DFT results

| formula | space group | method | result |
|---|---|---|---|
| CoPt3O6 | Cmmm, no. 65 | HSE06 hybrid DFT | computed least direct gap 1.34 eV |
| CaW2O7 | Cmc21, no. 36 | HSE06 hybrid DFT | computed least direct gap 3.54 eV |
| Ba2Bi2O2Te3 | C2/m, no. 12 | HSE06 hybrid DFT | computed least direct gap 1.75 eV |
| Cu3Ga3Te4Se2 | C2, no. 5 | HSE06 hybrid DFT | computed least direct gap 1.31 eV |
| NaMgBO3 | C2/c, no. 15 | HSE06 hybrid DFT | computed least direct gap 5.66 eV |
| Ra3Bi2O6 | I4/mmm, no. 139 | HSE06 hybrid DFT | computed least direct gap 1.86 eV |
| La3Ga3Al2SnO14 | P321 | HSE06 hybrid DFT | computed least direct gap 5.65 eV |
| Ga2Si2O7 | P21/c, no. 14 | r2SCANh | computed least direct gap 5.68 eV; computed band gap with spin-orbit coupling 5.65 eV; density 4.272 g/cm³; energy above competing phases 31 meV/atom |
| TiGeO3 | R-3 | HSE06+D3 | computed least direct gap 2.43 eV; density 4.17 g/cm³; energy above competing phases 138 meV/atom |
| Sr2P4O12·6H2O | P-1, no. 2 | HSE06 hybrid DFT | computed least direct gap 7.50 eV |
| Sr3NiNb2O9 | P-3m1 | r2SCAN meta-GGA | computed least direct gap 2.78 eV; computed band gap with spin-orbit coupling 2.54 eV |
| Na4SiO4 | P-1, no. 2 | HSE06 hybrid DFT | computed least direct gap 5.13 eV |
| Mg3Al2Se6 | R-3m | HSE06 hybrid DFT | computed least direct gap 2.13 eV |
| Na4Fe3AlO8 | P1, no. 1 | HSE06 hybrid DFT | computed least direct gap 4.75 eV |
| ZnV2S4 | Fd-3m | r2SCAN meta-GGA | computed least direct gap 0.40 eV |
| Li2Sr9Zn4O14 | C2/m, no. 12 | HSE06 hybrid DFT | computed least direct gap 3.69 eV; density 4.82 g/cm³; energy above competing phases 45 meV/atom |